{"compound": "reduced-density amorphous InGaZnO4 (ρ = 5.53 g cm⁻³)", "system": "In atom (neighbours O at 2.02, 2.07, 2.12, 2.13 and 2.64 Å; nearest metal Zn at 3.03 Å; 2.85 Å from the defect) at interstitial H (charge +1; as a hydroxyl; nearest metals Ga at 2.3 Å, Ga at 2.3 Å, Zn at 2.5 Å, In at 2.9 Å and In at 3.0 Å)", "method": "r²SCAN", "remark": "such values missed their lab check, which had only other elements; a learned potential made the glass; includes a lasting rearrangement of the glass", "quadrupole coupling constant C_Q of ¹¹⁵In [MHz]": -305, "η (EFG)": 0.25}